DFT results

the gas-phase dissociative electron attachment e⁻ + nPrNH2 → NH2CH2CH2⁻ + CH3, parent molecule: propylamine | r²SCAN-D4//ωB97X-D3(BJ) (remark: not checked against measurements) | thermochemical threshold energy at 0 K: 3.32 eV
dissociative electron attachment to gas-phase MoOF3 yielding F⁻ and MoOF2 | ωB97M-V//ωB97X-D3(BJ) (remark: not checked against measurements) | thermochemical threshold energy at 0 K: 1.27 eV
process CBr2I2(g) + e⁻ → CBrI2(g) + Br⁺(g) + 2e⁻ | CCSD(T)//ωB97X-D3(BJ) | thermochemical threshold energy at 0 K: 13.86 eV
the gas-phase dissociative ionization e⁻ + C5F10O → (CF3)2CFC(O)CF2 + F⁺ + 2 e⁻, parent molecule: perfluoro(3-methyl-2-butanone) | ωB97M-V//ωB97X-D3(BJ) | thermochemical threshold energy at 0 K: 22.19 eV